ScGe2SbTe5 in P3m1, trigonal, +1% axial strain in the [1-100] direction | r2SCAN0 | calculated bandgap 1.19 eV
Ca3CTe in Pm-3m, cubic, -1.5% axial strain in the [001] direction | PET-MAD-S 1.6 (machine-learned potential) | total energy per atom referenced to zero strain 1.886 meV/atom | uniaxial tensile stress (negative in compression) -1.647 GPa
V3PdCd8 in P4/mmm, tetragonal | optB86b-vdW (remark: not the ground state) | mean density of states in a window of roughly ±0.4 eV centred on EF 0.847 states/eV per atom | spin polarisation near the Fermi level 25.64 % | largest atomic spin magnetic moment 2.450 Bohr magnetons
ordered Mg0.75Zn0.25F2 in Imm2, orthorhombic | SevenNet-l3i5 (machine-learned potential) | modulus of rigidity (Hill average) 45.60 GPa | Young's modulus (Voigt–Reuss–Hill average) 117.0 GPa | frequency of the highest optical mode at Γ in the computed cell 492.0 1/cm | ΔE relative to the Cmmm configuration 0.688 meV/atom
ZnGe2SnO5 in P3m1, trigonal | rVV10 (remark: without LO-TO splitting) | highest Γ-point phonon frequency 535 1/cm
ordered Ta0.5Nb0.5N in P-6, hexagonal | GGA-PBE | atomic volume 11.5 A^3/atom
NaSbSeTe, sheet | r2SCAN+D3(BJ) | IP 4.65 eV
HfVCl8 in P2, monoclinic | PBE+D3(BJ) | total magnetic moment per atom 0.10 Bohr magnetons per atom
In2Ga6Se5S3 in P3m1, trigonal, ε_biax = -1.5% in the (0001) plane | PBE+D3(BJ) | atomic volume 23.8 A^3/atom
Ni11Ge2Se4 in P4mm, tetragonal, ε_biax = +2.4% in the (001) plane | rev-vdW-DF2 | ε⊥ (normal to the (001) plane) -2.506 %
HfAg3C in Pm-3m, cubic | MACE-MPA-0 (machine-learned potential) | elastic modulus C11 160.1 GPa | elastic modulus C12 79.05 GPa | elastic modulus C44 -6.61 GPa
Ag2Al3 in P-3m1 | EAM (force field) | atomic volume 19.3 A^3/atom
GeSe in P6_3mc, hexagonal | GGA-PBE (remark: doubtful: it includes the strain energy of another functional's geometry) | total energy with respect to the NaCl-type structure 90.53 meV/atom
LaScO3 in Pnma, on the lattice of LaYO3 | GGA-PBE | average nearest-neighbor distance 2.259 Å | average of the 6 shortest interatomic distances from the Sc site 2.231 Å
Hf2ZrVN4 in Pmm2, orthorhombic, in the Hf2ZrTiN4 lattice | r²SCAN | mean density of states in a window of roughly ±0.2 eV centred on EF 0.447 states/eV per atom
WMoRuO9 in P4mm, +2% biaxial strain in the (110) plane | TPSS (remark: doubtful) | mean density of states in a window of roughly ±0.4 eV centred on EF 0.328 states/eV per atom